HSE06-D3(BJ)//r2SCAN+rVV10 gives the etch step (*Si)(*SiH)2SiH + H2(g) → (*SiH)2SiH2 + *SiH (H2 breaking the Si-Si back bond) on H-terminated Si(110) (one H per surface Si atom) (1.25 nm² supercell) (remark: not checked against measurements) an initial-state adsorption energy Ead (negative for binding) of -0.05 eV and a product energy minus the sum of the isolated reactant energies of 0.45 eV.